Simulation summary

formula; symmetry; theory; result; measured
CuVF7; P-1; r²SCAN+U; theoretical direct gap E_g^dir 1.10 eV; -
KTcH7; I4/mmm; r2SCAN; theoretical direct gap E_g^dir 2.40 eV; -
rhombohedral BaTiO3; R3m; r²SCANh; "theoretical direct gap E_g^dir 4.10 eV; density ρ 5.99 g/cm3; ΔE vs. competing phases -40 meV/atom"; "BaTiO3 (P4mm): density = 6.02 g/cm³ (300 K); BaTiO3 (tetragonal, P4mm): smallest direct gap = 3.13 eV (single crystal, 298 K, from k^2 extrapolation, optical absorption edge)"
CsMn4AsTe3; Cmcm; r²SCAN+rVV10; theoretical direct gap E_g^dir 1.43 eV; -